At the r2SCAN ΔSCF on r2SCAN+rVV10 geometries level, a surface Hf atom (bonded to 6 O, and to S of the adsorbate; 3.3 Å below the adsorbate-free surface's top heavy atom) beside intact adsorbed PhSH on amorphous HfO2 with 6.7 OH per nm² (coverage 0.84 per nm²) (remark: its lab check passed, but had no case like this; one small patch, and a learned potential made the glass; less sure for a transition metal in a compound) shows a Hf 4f7/2 chemical shift referenced to the substrate's own Hf 4f7/2 line of 0.24 eV, an initial-state Hf 4f7/2 chemical shift referenced to the substrate signal of 0.22 eV and a Hf 4f7/2 final-state shift vs. the substrate line of 0.02 eV.